Calculated properties

GaF3(01-12) at its fivefold site, reaction Ga* + 3 F* + NMe3(g) → Ga vacancy + GaF3(NMe3)(g) at a top Ga atom (originally bonded to 5 F), 2.01 nm² cell | rev-vdW-DF2//r2SCAN+rVV10 (remark: not checked against measurements) | overall reaction energy per removed atom 1.94 eV
a-HfF4, reaction Hf* + 4 F* + 3 HNMe2(g) → Hf vacancy + HfF(NMe2)3(g) + 3 HF(g) at a top Hf atom (originally bonded to 6 F), 1.39 nm² surface cell | ωB97M-V//r2SCAN+rVV10 (remark: r2SCAN+rVV10 missed its lab check on which materials etch; one site of one small amorphous model) | overall reaction energy per removed atom 6.48 eV
fluorinated α-Al2O3(0001) with 15.3 F/nm², reaction Al* + 3 F* + 2 NH3(g) → Al vacancy + AlF(NH2)2(g) + 2 HF(g) at a top Al atom (originally bonded to 3 O and 3 F), 1.37 nm² surface cell | ωB97M-V//r2SCAN+rVV10 (remark: r2SCAN+rVV10 missed its lab check on which materials etch) | overall reaction energy per removed atom 6.48 eV
β-ZrF4(100) with one added ZrF4 unit, reaction Zr* + 4 F* + 3 HNMe2(g) → ZrF(NMe2)3(g) + 3 HF(g) at the added Zr atom (originally bonded to 6 F), 1.54 nm² surface cell | ωB97M-V//r2SCAN+rVV10 (remark: r2SCAN+rVV10 missed its lab check on which materials etch) | overall reaction energy per removed atom 5.62 eV
SnF4(001) slab, reaction Sn* + 4 F* + 3 NH3(g) → Sn vacancy + SnF(NH2)3(g) + 3 HF(g) at a top Sn atom (originally bonded to 6 F), 1.65 nm² surface cell | HSE06-D3(BJ)//r2SCAN+rVV10 (remark: r2SCAN+rVV10 missed its lab check on which materials etch) | overall reaction energy per removed atom 5.23 eV
crystalline PdCl2 (space group Pnnm), etch reaction PdCl2(s) + 2 NMe3(g) → PdCl2(NMe3)2(g) | r2SCAN+rVV10 | overall reaction energy per removed atom -0.75 eV
ZnF2(110) slab, reaction Zn* + 2 F* + en(g) → Zn vacancy + ZnF2(en)(g) (en = ethylenediamine) at a top Zn atom (originally bonded to 5 F), 1.65 nm² surface cell | rev-vdW-DF2//r2SCAN+rVV10 (remark: not checked against measurements) | overall reaction energy per removed atom 1.64 eV
α-AlF3(01-12) at its sixfold-coordinated site, reaction Al* + 3 F* + H2(g) → Al vacancy + AlHF2(g) + HF(g) at a top Al atom (originally bonded to 6 F), 1.92 nm² surface cell | HSE06-D3(BJ)//r2SCAN+rVV10 (remark: r2SCAN+rVV10 missed its lab check on which materials etch) | overall reaction energy per removed atom 6.74 eV
SrF2(111) slab, reaction Sr* + 2 F* + TMEDA(g) → Sr vacancy + SrF2(TMEDA)(g) (TMEDA = tetramethylethylenediamine) at a top Sr atom (originally bonded to 7 F), 1.29 nm² surface cell | ωB97M-V//r2SCAN+rVV10 (remark: not checked against measurements) | overall reaction energy per removed atom 5.33 eV
ScF3(100) at its fivefold site, reaction Sc* + 3 F* + 3 Zn(C2H5)2(g) → Sc vacancy + Sc(C2H5)3(g) + 3 ZnF(C2H5)(g) at a top Sc atom (originally bonded to 5 F), 1.62 nm² cell | ωB97M-V//r2SCAN+rVV10 (remark: r2SCAN+rVV10 missed its lab check on which materials etch; includes a rearrangement of the surface; the vacancy's form may be peculiar to r2SCAN+rVV10) | overall reaction energy per removed atom 9.64 eV
CuCl2(001) slab, reaction Cu* + 2 Cl* + CF3COOH(g) → Cu vacancy + CuCl(CF3COO)(g) + HCl(g) at a top Cu atom (originally bonded to 4 Cl), 1.67 nm² surface cell | RPBE//r2SCAN+rVV10 (remark: r2SCAN+rVV10 missed its lab check on which materials etch; a lower magnetic state may exist; its electronic state is in doubt) | overall reaction energy per removed atom 1.57 eV
crystalline CuCl (space group F-43m), etch reaction CuCl(s) + CH3CN(g) → CuCl(CH3CN)(g) | ωB97M-V//r2SCAN+rVV10 (remark: only r2SCAN+rVV10 has a lab check's verdict) | overall reaction energy per removed atom 0.67 eV
adsorbate-free NiO(100), reaction Ni* + 2 HCl(g) + pyridine(g) → Ni vacancy holding 2 H + NiCl2(py)(g) (py = pyridine) at a top Ni atom (originally bonded to 5 O), 1.38 nm² surface cell | RPBE//r2SCAN+rVV10 (remark: not checked against measurements) | overall reaction energy per removed atom -0.95 eV
clean SnO2(110) (rutile), reaction Sn* + 4 Htfac(g) → Sn vacancy holding 4 H + Sn(tfac)4(g) (tfac = trifluoroacetylacetonate) at a top Sn atom (originally bonded to 5 O), 1.29 nm² surface cell | RPBE//r2SCAN+rVV10 (remark: r2SCAN+rVV10 missed its lab check on which materials etch; sensitive to the slab's thickness) | overall reaction energy per removed atom 0.21 eV
LaCl3(10-10) slab, reaction La* + 3 Cl* + HCOOH(g) → La vacancy + LaCl2(HCOO)(g) + HCl(g) at a top La atom (originally bonded to 8 Cl), 1.96 nm² surface cell | ωB97M-V//r2SCAN+rVV10 (remark: r2SCAN+rVV10 missed its lab check on which materials etch) | overall reaction energy per removed atom 5.16 eV
β-ZrF4(100) with one added ZrF4 unit, reaction Zr* + 4 F* + CO(g) → ZrF4(CO)(g) at the added Zr atom (originally bonded to 6 F), 1.54 nm² surface cell | RPBE//r2SCAN+rVV10 (remark: not checked against measurements) | overall reaction energy per removed atom -0.31 eV